Calculated properties

Formula; Space group; Method; Result
rhombohedral Br3 Pt1; R-3; r2SCAN+rVV10; "electrons per atom (filled shells, Pt 5d) 8.5; band centre from the valence band top (filled shells, Pt 5d) -2.97 eV; electrons per atom (filled shells, Br 4p) 5.2; band centre from the valence band top (filled shells, Br 4p) -2.57 eV"
orthorhombic Bi1 Cu1 S1; Pnma; r2SCAN meta-GGA; "electrons per atom (filled shells, S 3p) 4.8; band centre from the Fermi level (filled shells, S 3p) -4.52 eV"
monoclinic Ge1 N3 P1; P21; r2SCAN meta-GGA; "electrons per atom (filled shells, N 2p) 4.4; band centre from the valence band top (filled shells, N 2p) -3.65 eV"
orthorhombic Cl1 N1 Si1; Pca21; r2SCAN+rVV10; "electrons per atom (filled shells, Si 3p) 1.1; band centre from the valence band top (filled shells, Si 3p) -4.43 eV; electrons per atom (filled shells, N 2p) 4.6; band centre from the valence band top (filled shells, N 2p) -3.57 eV; electrons per atom (filled shells, Cl 3p) 5.3; band centre from the valence band top (filled shells, Cl 3p) -1.90 eV"